Calculated properties

With ωB97M-V/C-PCM//B3LYP-D4, we obtain for the aqueous cleavage of the Ti-O bond of Ti(OH)3-OTi(OH)3 (a cluster model of TiO2) by F⁻ (2 further explicit waters, etchant at 1 mol/L, an alternative to the lowest path found, a path on which the metal first binds the new group) (remark: this method missed its lab check; the metal has fewer neighbors than in many solids, so may react far more easily than its film; the metal may hold too few waters; ωB97M-V's barriers on metals are below measured ones; forms with a further bridge, which can be much lower, were left out) a ΔG‡ at 25 °C (maximum rise in G from the reactants or any prior minimum) of 52.9 kJ mol⁻¹.
Calculations on the aqueous cleavage of the Ti-O bond of TiF3-OSi(OH)3 (a cluster model of a silicate of Ti) by HCl (3 further explicit waters, etchant at 1 mol/L, its parts already together, a path on which the metal first binds the new group) with LC-ωPBE-D3(BJ)/SMD//B3LYP-D4 (remark: this method missed its lab check; rough, as its top isn't a saddle; the metal has fewer neighbors than in many solids, so may react far more easily than its film; the metal may hold too few waters; ωB97M-V's barriers on metals are below measured ones; forms with a further bridge, which can be much lower, were left out) yield a ΔG‡ at 25 °C (maximum rise in G from the reactants or any prior minimum) of 38.8 kJ mol⁻¹ and a log10(k_Eyring/s⁻¹) per bond at 25 °C with 1 mol/L pre-associated etchant of 6.0.
With ωB97M-V/SMD//B3LYP-D4, we obtain for the reaction of Si(NHSiH3)3-NH2 (cluster model of silicon nitride) with HO2⁻ in water that cleaves the Si-N bond of the cluster while leaving the O-O bond of HO2⁻ intact (explicit solvation by 3 further H2O, 1 mol dm⁻³ etchant, by an associative mechanism) (remark: this method missed its lab check; ωB97M-V's Si-N barriers are far below those from measured etch rates) a ΔG‡ at 25 °C (maximum rise in G from the reactants or any prior minimum) of 44.4 kJ mol⁻¹, a lg(k/s⁻¹) per bond from Eyring theory at 25 °C and c(etchant) = 1 mol/L of 5.0 and a log k2 (Eyring, per bond, k2 in M⁻¹ s⁻¹, 25 °C, infinite dilution) of 5.0.
With LC-ωPBE-D3(BJ)/SMD//B3LYP-D4, we obtain for the aqueous cleavage of the Si-Ge bond of Si(GeH3)(OH)2-GeH3 (a cluster model of SiGe) by water (6 further explicit waters, in pure water, an alternative to the lowest path found, direct path with no adduct) (remark: this method missed its lab check; ωB97M-V's barriers for Ge and SiGe are far above those from measured etch rates) a ΔG‡ at 25 °C (maximum rise in G from the reactants or any prior minimum) of 85.9 kJ mol⁻¹.
With LC-ωPBE-D3(BJ)/SMD//B3LYP-D4, we obtain for the aqueous cleavage of the Si-N bond of Si(NH2)2(OH)-NHSiH3 (a cluster model of silicon nitride) by HF (6 further explicit waters, etchant at 1 mol/L, associative path) (remark: this method missed its lab check; probably overstates the barrier, as another protonated group would leave first; ωB97M-V's Si-N barriers are far below those from measured etch rates) a ΔG‡ at 25 °C (maximum rise in G from the reactants or any prior minimum) of 40.3 kJ mol⁻¹ and a lg(k/s⁻¹) per bond from Eyring theory at 25 °C and c(etchant) = 1 mol/L of 5.7.
With ωB97M-V/C-PCM//B3LYP-D4, we obtain for HF2⁻-induced splitting of InF2(H2O)-NHIn(OH)2(H2O) (InN model cluster) at its In–N bond under aqueous conditions (extra explicit waters: 3, etchant: 1 M, path: new group binds to the metal first) (remark: this method missed its lab check; the metal has fewer neighbors than in many solids, so may react far more easily than its film; the metal may hold too few waters; ωB97M-V's barriers on metals are below measured ones; forms with a further bridge, which can be much lower, were left out) a Gibbs free energy barrier at 25 °C (largest rise from the reactants or any preceding minimum, including off-path minima) of 74.4 kJ mol⁻¹ and a lg(k/s⁻¹) per bond from Eyring theory at 25 °C and c(etchant) = 1 mol/L of -0.2.
With DLPNO-CCSD(T)/CBS//B3LYP-D4 plus ωB97M-V/SMD solvation, we obtain for OH⁻-induced splitting of In(OH)2(H2O)-PH2 (InP model cluster) at its In–P bond under aqueous conditions (no added explicit waters, c(etchant) = 1 mol dm⁻³, via hydrolysis) (remark: this method missed its lab check; the metal has fewer neighbors than in many solids, so may react far more easily than its film; the metal may hold too few waters; with so few waters the barrier may be far off; ωB97M-V's barriers on metals are below measured ones) a ΔG‡ at 25 °C (maximum rise in G from the reactants or any prior minimum) of 106.0 kJ mol⁻¹ and a lg(k/s⁻¹) per bond from Eyring theory at 25 °C and c(etchant) = 1 mol/L of -5.8.
Calculations on HF2⁻-mediated Si–O bond scission in aqueous SiF3-OSn(OH)3 (a molecular model of tin silicate) (3 additional explicit water molecules, 1 M etchant, associative pathway, not the lowest path found) with LC-ωPBE-D3(BJ)/SMD//B3LYP-D4 (remark: this method missed its lab check; the metal has fewer neighbors than in many solids, so may react far more easily than its film; the metal may hold too few waters; forms with a further bridge, which can be much lower, were left out) yield a ΔG‡ at 25 °C (maximum rise in G from the reactants or any prior minimum) of 48.7 kJ mol⁻¹.